First-principles data

Calculations on orthorhombic Fe6TmGe4Si2 in Cmcm with PBE (remark: 4f levels left out) yield a computed lowest unoccupied minus highest occupied band energy on the Brillouin-zone sampling grid (can exceed the band gap, 0 if smaller than 0.1 eV) of 0.00 eV.
Calculations on CsCoHfO4 in Imm2 with r2SCAN yield a computed lowest unoccupied minus highest occupied band energy on the Brillouin-zone sampling grid (can exceed the band gap, 0 if smaller than 0.1 eV) of 0.69 eV.